First-principles data

r2SCAN+SOC predicts that Cd4Sr2CaBa (space group #6) (remark: doubtful: it includes the strain energy of another functional's geometry) has an energy of mixing from BaSrCd2 and CaSrCd2 in the R3m structure of 2.928 meV/atom.
HISS predicts that Cd8Sr4CaBa3 (space group #160) (remark: doubtful: it includes the strain energy of another functional's geometry) has an energy of mixing from BaSrCd2 and CaSrCd2 in the R3m structure of 3.514 meV/atom.